With HSE06, we obtain for Cu on Si's site in 4H-SiC (space group P63mc) (4H polytype, charge -1, spin 1, on the hexagonal site of Si, about C3v symmetry, nucleus: C with 4 Si at 1.88 to 1.90 Å, 4.76 Å from the atom with the most spin, mean of 6 alike) (remark: not fully relaxed) a principal ¹³C hyperfine value (smallest in size) of 3.78 MHz, a principal ¹³C hyperfine value (middle in size) of 3.90 MHz, a principal ¹³C hyperfine value (largest in size) of 9.57 MHz and a core-polarization part of the isotropic ¹³C hyperfine coupling of -1.97 MHz.